According to SevenNet-0 (machine-learned potential), CaRu2SO5 [Cm] has a B_0 of 80 GPa.

According to MACE-MPA-0 (machine-learned potential), Ti4Pt3NiGe4 [P-4m2, No. 115] has a B_0 of 154 GPa.

According to MACE-MPA-0 (machine-learned potential), V3Mo3Al [P-1, No. 2] has a B_0 of 226 GPa.

According to PBEsol, AgBS2 [R3c, No. 161] has a B_0 of 33 GPa.

According to PBEsol, SrRh2Ga2 [P4/nmm, No. 129] has a B_0 of 108 GPa.

According to PET-OMAD-S (machine-learned potential), Y2LuSc3Pd6 [Immm] has a B_0 of 103 GPa.

According to r2SCAN, W3Si5Ge [C2, No. 5] has a B_0 of 229 GPa.

According to PBEsol, Ag3CuZn12 [P4/mmm, No. 123] has a B_0 of 103 GPa.